Simulation summary

1. H2O2 on α-cristobalite SiO2 (101) with 4.9 CH3 groups bonded to Si per square nanometre, coverage 0.61 per nm², intact: HSE06-D3//r²SCAN+rVV10 (remark: not checked against measurements) adsorption energy (negative if bound) -0.39 eV
2. cubic boron nitride (F-43m), Cd substituting for B at the (111) coherent twin boundary, a rotation twin, charge -1: DFT (r2SCAN) (remark: not checked against measurements) segregation energy (on the site nearest the fault plane, negative if bound, from the side of the polar fault on which the guest's energy is lower) -0.218 eV, segregation energy (on the lowest site near the fault, negative if bound, from the side of the polar fault on which the guest's energy is lower) -0.326 eV
3. TaC(001)/monoclinic HfO2(001)/TaC(001), O atom (bonded to 2 Hf at 2.03 to 2.04 Å and 1 Ta at 2.14 Å; 2.1 Å into the monoclinic HfO2(001) from the electrode's outer plane) in a stack: PBEsol ΔSCF on r²SCAN geometries (remark: atoms' shifts narrowly missed their lab check; one small model of the interface; the oxide's binding energies are probably too high) core-level O 1s binding energy (from the Fermi level, calibrated to one measured line) 530.90 eV
4. CH3NCH2 adsorbed on Mo(111): detailed balance with unit sticking on r²SCAN+rVV10//rev-vdW-DF2 (remark: the same calculation in rev-vdW-DF2 missed its lab check on binding energies) log10 of the desorption rate constant in s⁻¹ (200 °C) -9.5, log10 of the desorption rate constant in s⁻¹ (300 °C) -4.8, log10 of the desorption rate constant in s⁻¹ (400 °C) -1.5
5. C2H6(a) → C2H5(a) + H(a) on RhAl(110)-Al/Rh: optB88-vdW//rev-vdW-DF2 (remark: the same calculation in rev-vdW-DF2 missed its lab check) activation barrier from the adsorbed reactant 0.91 eV, energy of the transition state relative to the gas-phase reactant 0.62 eV
6. CoSi2(111) (bare, Si-Co-Si termination), O atom (bonded to C and Si, and to Si of the surface; one of 3 alike) of intact adsorbed Si(OEt)4, coverage 0.91 per nm²: RPBE ΔSCF on r²SCAN+rVV10 geometries (remark: its lab check passed, but had no case like this) core-level O 1s binding energy (from the Fermi level, calibrated to one measured line) 532.61 eV
7. the gas-phase dissociative electron attachment e⁻ + Si(NiPr2) → Si⁻ + NiPr2: PBE0-D3(BJ)//ωB97X-D3(BJ) (remark: not checked against measurements) thermochemical threshold energy at 0 K 2.38 eV
8. diamond cubic Si (Fd-3m), Au on Si's site next to C on Si's site, charge -1, C3v symmetry, local vibrational mode: the only one, 2-fold degenerate: DFT (r2SCAN) share of the mode's kinetic energy (on the defect's C) 0.79, share of the mode's kinetic energy (on a Si 1.92 Å from the defect's C) 0.07, share of the mode's kinetic energy (on a Si 1.93 Å from the defect's C, the higher in share of 2 such) 0.07, share of the mode's kinetic energy (on a Si 1.93 Å from the defect's C, the lower in share of 2 such) 0.07
9. 2×1-reconstructed Si0.5Ge0.5(100) surface, one Cl per dimer atom, etch step Cl2(g) → 2 Cl (together on the site's own Si), with the surface's Ge-Si (the named bond) and Si-Cl parted (the first reaction of Cl2 near the Si-Ge back bond of (*Ge)(*Si)SiCl2; once the site has reacted with 1 Cl2), 1.22 nm² cell: r²SCAN+rVV10 (remark: includes the strain of a crowded layer; one random arrangement of the alloy) Cl-Cl distance at the transition state (a bond that the reaction breaks) 2.11 Å, lower bound on the transition state's imaginary frequency 86 cm-1
10. halite-type Al0.83Sc0.17N with indium replacing 12.5% of the host cations, stress-free, one quasi-random Al34Sc8In6N48 cell: DFT (r2SCAN) (remark: not checked against measurements) lattice constant a 4.223 Å
11. cuprite (dicopper oxide), Ni-for-Cu substitution (Ni_Cu): hybrid DFT (HSE06) (remark: a charge may not be stable; this method missed its lab check) lowest stable charge -1 e
12. the reaction C2* → 2 C* on Co/Si-terminated CoSi(100) precovered with 15.4 Si per nm², 1.17 nm² cell: harmonic transition-state theory on RPBE//rev-vdW-DF2 (remark: the surface itself rearranges; the layer rearranges into a higher form than its reference, and a lower one may exist) log10 of the forward rate constant in s⁻¹ (200 °C) 2.0, log10 of the forward rate constant in s⁻¹ (300 °C) 3.9, log10 of the forward rate constant in s⁻¹ (400 °C) 5.3, log10 of the backward rate constant in s⁻¹ (300 °C, per site at unit coverages) -1.4
13. otherwise H-terminated 4H-SiC(0001) with bilayer steps, reaction C2H5* → H* + C2H4(g) (β-hydride elimination; the group's β H atom goes to the C atom that bore the alkyl) at two neighbouring atoms of a step's edge (C-C2H5 and C-H), 2.62 nm² cell: r²SCAN+rVV10 length of the new H-C bond in the product 1.10 Å
14. clean NiSi(010) surface (indexed in Pnma with b as the shortest axis), S atom (bonded to C, and to Si and Ni of the surface) of intact adsorbed COS, coverage 0.89 per nm²: RPBE ΔSCF on r²SCAN+rVV10 geometries (remark: its lab check passed, but had no case like this; the thin slab distorts; the surface is metastable, as it has a lower form) core-level S 2p3/2 binding energy (from the Fermi level, calibrated to one measured line) 162.34 eV
15. the gas-phase dissociative electron attachment e⁻ + (CF3)2CHOH → (CF3)2COH⁻ + H, parent molecule: hexafluoroisopropanol: B2GP-PLYP-D3(BJ)//ωB97X-D3(BJ) (remark: not checked against measurements) thermochemical threshold energy at 0 K 1.95 eV
16. Pca21-phase Hf0.5Zr0.5O2 doped with 12.5% Y and 6.25% Ti (cation-site basis) and containing 3.12% compensating O vacancies (O-site basis), stress-free, one quasi-random Hf13Zr13Y4Ti2O62 cell: hybrid DFT (HSE06) (remark: not checked against measurements; the polar phase is strongly distorted) calculated band gap (counting any defect levels) 4.67 eV
17. first intermediate in the aqueous oxidation of the Si-Ge bond of SiH(GeH3)(OH)-GeH3 (a cluster model of SiGe) by H2O2, 3 further explicit waters, etchant at 1 mol/L, multistep oxidation; at this point: adduct: ωB97M-V/SMD//B3LYP-D4 Si-Ge Wiberg bond order (bond to the leaving group) 0.89, intrinsic atomic orbital charge on the central Si 0.84 e, intrinsic atomic orbital charge on the leaving Ge 0.15 e
18. dissociative electron capture by gaseous Ni(CO)3(N2) to form the Ni(CO)2(N2)⁻ anion and neutral CO: B2GP-PLYP-D3(BJ)//ωB97X-D3(BJ) (remark: not checked against measurements; the double hybrid and the other functionals disagree; spin-contaminated) thermochemical threshold energy at 0 K 2.00 eV
19. β-Si3N4(0001) with 6.0 NH2 and 6.0 NH per nm², surface N atom (bonded to H and Si, and to Si of the adsorbate; donating an H bond to N; 0.1 Å above the adsorbate-free surface's top heavy atom) beside the adsorbed product of the step N-H* + SiH(NMe2)3 → N-SiH(NMe2)2* + HNMe2, coverage 0.67 per nm²: r²SCAN on r²SCAN+rVV10 geometries (remark: the product may have lower forms) Bader charge of N (ground state) -2.01 e, Bader charge of N (with the core hole, counting its charge) -1.59 e
20. amorphous Ga-Zn-O with Ga:Zn = 1:1, O atom (neighbours Ga at 1.90 Å (which has 4 O), Ga at 1.96 Å (4 O), Zn at 1.99 Å (3 O), Zn at 2.19 Å (4 O); 2.9 Å from the defect) at an O vacancy holding one H (charge 0; as H on metal; the missing O was bonded to 1 Ga and 2 Zn; nearest metals Ga at 1.6 Å, Zn at 1.7 Å, Zn at 2.3 Å, Ga at 3.2 Å and Ga at 3.4 Å): HSE06 on r²SCAN geometries (remark: a learned potential made the glass; this form is never the stable one in HSE06) net s spin on the atom (in its PAW sphere) 0.004 electrons, net p spin on the atom (in its PAW sphere) 0.040 electrons
21. H-covered Si(001)-2×1, with one P atom just under the site, reaction BH3(g) + H* → BH2* + H2(g) (exchange with a surface group; the two bonds swap partners) at a surface Si atom, 2.36 nm² cell: r²SCAN+rVV10 (remark: the saddle covers only a later part of the step) zero-point correction to the activation barrier (from the adsorbed state) -0.16 eV, zero-point correction to the transition-state energy (relative to the separated reactants) -0.03 eV
22. free-standing rutile (P42/mnm) SnO2(100) slab with 4 cation layers, bare: one-shot HSE06 on r²SCAN+rVV10 orbitals and geometries (remark: not checked against measurements; a one-shot gap may be too wide; the k-mesh can miss a band edge) electron affinity (from the bulk band edge, mean of both faces) 6.33 eV
23. bare AlN(10-10), band of the antisymmetric C-H stretch of CH3 bonded to Si (the higher in wavenumber of 2 such; 2 modes per cell) at the reacting site after the step SiMe3(NMe2) → SiMe3* + NMe2*, 0.9 nm² cell: rev-vdW-DF2 (remark: the product may have lower forms) harmonic wavenumber (intensity-weighted mean) 3060 cm-1
24. aqueous cleavage of the Ta-O bond of TaO(OH)2-OTaO(OH)2 (a cluster model of Ta2O5) by oxalic acid, 3 further explicit waters, etchant at 1 mol/L: PBE0-D3(BJ)/SMD//B3LYP-D4 (remark: this method missed its lab check; includes the metal's uptake of water; the metal may hold too few waters; forms with a further bridge, which can be much lower, were left out) Gibbs energy of the reactant complex relative to the separated reactants (25 °C) -58.2 kJ/mol, Gibbs energy of the product complex relative to the separated reactants (25 °C) -79.2 kJ/mol
25. [Sb(NH3)(OH)3] dissolved in water, seesaw, singlet: B3LYP-D4/C-PCM with 12 explicit outer waters mean bond length from Sb to ammonia 2.445 Å, mean bond length from Sb to hydroxide 2.071 Å, number of hydrogen bonds donated to the outer waters 4, number of hydrogen bonds accepted from the outer waters 5
26. a-InGaZnO4 with OH coverage of 6.9 nm⁻², C atom (in C3H9Si; bonded to 3 H and Si; one of 3 alike) of reacted SiMe3Cl (split into C3H9Si (on O) and Cl (on In)), coverage 0.86 per nm²: r²SCAN on r²SCAN+rVV10 geometries (remark: one small patch, and a learned potential made the glass; the surface is metastable, as it has a lower form; other products may be lower) Bader charge of C (ground state) -0.72 e, Bader charge of C (with the core hole, counting its charge) -1.40 e, adsorbate's gain of Bader electrons with the core hole (which overstates the charge transfer) 0.11, range of the initial-state C 1s shifts over the like atoms (highest less lowest) 0.19 eV
27. the aqueous cleavage of the Si-O bond of SiF2-O in the ring SiF2O(SiH2O)2 (a cluster model of strained SiO2) by HF with H3O⁺, 3 further explicit waters, etchant at 1 mol/L, its parts already together, associative path: LC-ωPBE-D3(BJ)/SMD//B3LYP-D4 (remark: this method missed its lab check; in ωB97M-V/SMD it lies below a neighboring minimum, so is no barrier from that side) Gibbs energy of the second transition state relative to the separated reactants (H transfer, 25 °C) 40.3 kJ/mol, Gibbs energy of the third transition state relative to the separated reactants (Si-O breaks, 25 °C) 39.1 kJ/mol
28. the gas-phase dissociative electron attachment e⁻ + GeCl3(NH2) → GeCl3 + NH2⁻: r²SCAN-D4//ωB97X-D3(BJ) (remark: not checked against measurements) thermochemical threshold energy at 0 K 2.75 eV
29. wurtzite Al0.67Sc0.33N with Ca on 2.08% of the cation sites and O on 2.08% of the anion sites, stress-free, one quasi-random Al31Sc16CaN47O cell: r²SCAN+rVV10 static permittivity perpendicular to c (at fixed strain) 9.48, static permittivity along c (at fixed strain) 13.32
30. protolytic elimination of HF from AlF3 + HCl to form AlClF2 in the gas phase: transition-state theory with Eckart tunneling on PBE0-D3(BJ)//ωB97X-D3(BJ) (remark: the same calculation in ωB97M-V missed its lab check on rates; in ωB97M-V at 300 °C it's limited by the products' separation, so only an upper bound; overstated, as the saddle lies below the reactants) log10 of the rate constant in cm³ molecule⁻¹ s⁻¹ (100 °C, high-pressure limit) -11.5, log10 of the rate constant in cm³ molecule⁻¹ s⁻¹ (200 °C, high-pressure limit) -10.9, log10 of the rate constant in cm³ molecule⁻¹ s⁻¹ (300 °C, high-pressure limit) -10.6, log10 of the rate constant in cm³ molecule⁻¹ s⁻¹ (400 °C, high-pressure limit) -10.6
31. amorphous phase of In-Ga-Zn-O with 2:1:1 cation stoichiometry, In atom (bonded to 5 O at 2.13 to 2.31 Å), defect-free, quenched sample 5: r²SCAN with semicore states (remark: such values missed their lab check, which had only other elements; a learned potential made the glass) quadrupole coupling C_Q of ¹¹⁵In 116 MHz
32. α-aluminum trifluoride, N interstitial (N_i): DD-RSH-CAM distance from the N atom to its nearest neighbour, F (charge +1) 1.37 Å, distance from the N atom to its nearest neighbour, F (charge 0) 1.32 Å, distance from the N atom to its nearest neighbour, F (charge -1) 1.43 Å